Simulation summary

hydroxylated α-Al₂O₃(0001) with 15.3 bridging OH/nm², reaction O-H* + Si2H6 → O-SiH3* + SiH4 (first ligand exchange), 1.37 nm² supercell by HSE06-D3(BJ)//r²SCAN+rVV10 (remark: r2SCAN+rVV10 missed its lab check on barriers; a lower path may exist) => activation barrier (from the adsorbed state) 1.42 eV, transition-state energy (relative to the separated reactants) 0.91 eV, reverse barrier (from the adsorbed products) 0.67 eV, overall barrier (largest rise from any state to a later one, desorption included) 1.42 eV
hydroxylated rutile SnO2(110), with 4.7 terminal OH and 4.7 bridging OH per nm², Cl atom (in Cl3Hf; bonded to Hf; accepting an H bond from O; one of 3 alike) of the adsorbed product of the step O-H* + HfCl4 → O-HfCl3* + HCl, 0.78 nm⁻² coverage by r²SCAN+rVV10 (remark: the product may have lower forms) => bond length Cl-Hf 2.44 Å, hydrogen-bond length from H to its acceptor (accepted from O) 2.10 Å, height above the adsorbate-free surface's top heavy atom 2.2 Å
Si(111), with one H on each top Si atom, ordered monolayer of the alkyne C12H5F17 (Si-H* + R-C≡CH → Si-CH=CHR*, R = 1H,1H,2H,2H-perfluorodecyl) by BEEF-vdW on rev-vdW-DF2 geometries (remark: not checked against measurements; a small difference, which magnifies errors) => reaction energy per added molecule (on going from 2.23 to 2.61 per nm², negative if favourable) -3.2 eV, reaction energy per added molecule (on going from 2.61 to 3.13 per nm², negative if favourable) -3.4 eV
WSi₂, [33̄1] step on the (110) surface, C11b structure, unreconstructed, one layer high, from the vicinal (2 1 -3) surface with terraces 3.4 Å wide by LDA on rescaled PBEsol geometries (remark: such dipoles came out smaller than the few measured ones) => step dipole moment per period (positive if it lowers the work function) 0.027 D
gas-phase ion-pair formation e⁻ + EtPO3H2 → CH3CH2PO2OH⁺ (rearranged) + H⁻ + e⁻, parent molecule: ethylphosphonic acid by PBE0-D3(BJ)//ωB97X-D3(BJ) (remark: not checked against measurements) => thermochemical threshold energy at 0 K 11.60 eV
decomposition step of surface-bound cyclic CCH(O)CH₂CH₂CCHCH₂CH₂ to cyclic CCH(O)CH₂CH₂CCHCH₂CH plus adsorbed H on Ru(0001) by harmonic transition-state theory on rev-vdW-DF2 (remark: this method missed its lab check on barriers) => log10 of the forward rate constant in s⁻¹ (200 °C) 10.8, log10 of the forward rate constant in s⁻¹ (300 °C) 11.3, log10 of the forward rate constant in s⁻¹ (400 °C) 11.6, log10 of the backward rate constant in s⁻¹ (300 °C, per site at unit coverages) 7.4
surface reaction SiH₂I₂_ads → SiH₂I_ads + I_ads on single-crystal Cu(111) by harmonic transition-state theory on optB88-vdW//rev-vdW-DF2 (remark: the same calculation in rev-vdW-DF2 missed its lab check on barriers; it probably has a faster way to split) => log10 of the backward rate constant in s⁻¹ (300 °C, per site at unit coverages) 11.3, log10 of the reaction probability per collision from the gas (300 °C) 0.0
CH3CHOH adsorbed on Rh(111) by r²SCAN+rVV10//rev-vdW-DF2 (remark: the same calculation in rev-vdW-DF2 missed its lab check; the slab's lower magnetic state isn't used) => formation energy (against CH4(g), H2O(g) and H2(g)) 1.30 eV
Ba-doped polar orthorhombic HfO₂ (Pca2₁) with Ba on 3.12% of cation sites and charge-compensating vacancies on 1.56% of O sites, (111) thin film, in-plane biaxial strain -3%, one Hf₃₁BaO₆₃ quasirandom supercell, homogeneous ferroelectric switching with the path passing through the tetragonal polymorph by HSE06 on r²SCAN+rVV10 geometries (remark: the tetragonal structure is no minimum here, so the path may pass by others) => theoretical band gap (at the transition state) 4.74 eV
gas-phase dissociation InMe(SiMe3) → In(SiMe3) + CH3 by ωB97M-V//ωB97X-D3(BJ) (remark: not checked against measurements) => bond dissociation energy at 0 K 1.47 eV
SiCl(CH₃)₃ + HI → SiI(CH₃)₃ + HCl (gas-phase protonolysis) by ωB97M-V//ωB97X-D3(BJ) => Eckart tunneling factor at the highest transition state (100 °C) 1, Eckart tunneling factor at the highest transition state (200 °C) 1, Eckart tunneling factor at the highest transition state (300 °C) 1, Eckart tunneling factor at the highest transition state (400 °C) 1
gaseous CoCp(CO), name: carbonyl(cyclopentadienyl)cobalt by binary-encounter-Bethe (BEB) theory on Hartree-Fock orbitals with an ωB97M-V threshold (remark: not checked against measurements; Hartree-Fock's electronic state may differ from DFT's) => peak total electron-impact ionization cross section 15.5 Å², electron energy at the peak of the ionization cross section 84 eV
wurtzite GaN with Lu on 33.3% of the cation sites, (0001) film at +1% biaxial strain, one quasi-random Ga32Lu16N48 cell by r²SCAN (remark: not checked against measurements) => longitudinal sound speed along c at open circuit 5.65 km/s
N_O in amorphous In-Ga oxide (In:Ga = 1:1) by HSE (remark: a learned potential made the glass; not checked against measurements, and a related check on crystals missed; a single hole may be bound too weakly) => standard deviation over sites of the effective correlation energy U 0.61 eV
amorphous mixed oxide of indium, gallium and zinc in the atomic proportions 1:3:6, O vacancy (charge +1; the missing O was bonded to 1 In, 1 Ga and 2 Zn; nearest metals Zn at 1.8 Å, Zn at 1.9 Å, Ga at 2.3 Å, In at 2.5 Å and Zn at 2.8 Å) by r²SCAN (remark: not checked against measurements; a learned potential made the glass; this form is never the stable one in HSE06) => standard deviation of the whole ESR pattern from In, Ga and H hyperfine splittings 4.2 mT, standard deviation of the whole ESR pattern from In, Ga and H hyperfine splittings (without the nucleus that adds most) 3.1 mT, participation ratio of the spin (as a share of a cell of about 150 atoms) 0.064
wurtzite-type GaN doped with beryllium on 4.17% of the cation sites and oxygen on 4.17% of the anion sites, unstressed, one Ga₄₆Be₂N₄₆O₂ SQS, uniform polarity inversion across the flat-layer hexagonal state by r²SCAN (remark: not checked against measurements) => switching barrier 469.6 meV per formula unit, energy of the reversed state relative to the start, with the dopants left in place 0.9 meV per formula unit, spontaneous polarization (half the charge switched along c) 132.8 μC/cm²
gaseous SnCl3I, name: trichloroiodotin by PBE0-D3(BJ)//ωB97X-D3(BJ) (remark: not checked against measurements) => vertical ionization energy 10.31 eV, adiabatic ionization energy 9.84 eV, adiabatic electron affinity 2.67 eV
t-Hf₀.₅Zr₀.₅O₂ (110) slab in vacuum (P42/nmc, 6 cation layers), 1 NH-for-O substitution(s) per 26 Å² surface cell on each side, layer-by-layer Hf/Zr ordering, indices of the 3.6 × 3.6 × 5.2 Å bulk cell by HSE06 on r²SCAN+rVV10 geometries (remark: this method missed its lab check; it may have no barrier to the lower form; sensitive to the arrangement of H; only metastable; the k-mesh can miss a band edge) => ionisation energy (from the bulk band edge, mean of both faces) 7.71 eV
AuCu3-type YIn₃ (space group Pm3̄m) by r²SCAN with spin–orbit coupling + Boltzmann transport (remark: the same calculation in r2SCAN missed its lab check) => phonon-limited resistivity at 295 K 14.2 μΩ cm, phonon-limited resistivity at 373 K 17.7 μΩ cm, phonon-limited resistivity at 673 K 31.1 μΩ cm
amorphous InGaZnO₄ generated with a cooling rate of 3 K/ps, Ga atom (bonded to 4 O; 3.60 Å from the defect) at an O vacancy holding one H (charge +1; as H on metal; the missing O was bonded to 3 In; nearest metals In at 2.1 Å, In at 2.1 Å, In at 2.2 Å, Zn at 2.9 Å and Ga at 3.4 Å) by r²SCAN (remark: not checked against measurements; a learned potential made the glass; without the cell's charged background, about 0.2 eV higher per unit of positive charge; with the core hole its sign may differ) => initial-state Ga 1s binding-energy shift (relative to its element's mean in the defect-free film) -0.37 eV, initial-state Ga 1s binding-energy shift (relative to the same atom without the defect) 0.07 eV
pristine Mo(110) surface, reaction AlMe2(OiPr) → AlMe(OiPr)* + Me* (dissociative adsorption), 1.12 nm² supercell by r²SCAN+rVV10 (remark: the saddle covers only a later part of the step) => Bader charge of the reacting Al atom at the transition state 1.60 e, Bader charge of the reacting C atom at the transition state -0.49 e
amorphous SiO2 with 4.1 OH per nm², inhibitor layer of pyrrole (bound by pyrrole + OH* → C4H4N* + H2O), 1.45 nm² cell by ωB97M-V//r²SCAN+rVV10 (remark: r2SCAN+rVV10 missed its lab check on layers' densities and losses; one patch of a glass that a learned potential made; the full layer is unfavourable at 200 °C and 100 Pa; the slab has a lower form; this layer may not form) => reaction energy per added molecule (from 2.1 to 2.8 per nm²) 0.68 eV, reaction energy per added molecule (from 2.8 to 3.4 per nm²) 1.08 eV
zinc-blende GaAs (space group F4̄3m), As-on-Ga antisite defect, charge +1, spin 1/2, about Td symmetry, nucleus: Ga with 4 As at 2.44 to 2.47 Å, 2.47 Å from the atom with the most spin, mean of 12 alike by HSE (remark: the isotropic part lacks core polarization) => isotropic ⁶⁹Ga hyperfine coupling a -12.4 MHz, axial ⁶⁹Ga hyperfine coupling b (A∥ = a + 2b) 0.66 MHz
H-adsorbed AlN(101̄0) (θ = 4.3 H/nm², initially adsorbate-free surface), 0.93 nm² supercell by r²SCAN+rVV10 => mean Bader charge before the modification (surface N bonded to 1 H of the added atoms) -2.42 e, mean Bader charge after the modification (surface N bonded to 1 H of the added atoms) -2.07 e, mean length of the intact back bonds to Al before the modification (surface N bonded to 1 H of the added atoms) 1.804 Å, mean length of the intact back bonds to Al after the modification (surface N bonded to 1 H of the added atoms) 1.890 Å